Compound; Symmetry; Method; Remark; Result
Ba₂MnVSb₄; I4̄m2; DFT-PBEsol; not the ground state; volume 28.5 Å³ per atom
CuAsCl₄; C2/m; PBE+D3(BJ); -; electron effective mass 0.71 electron masses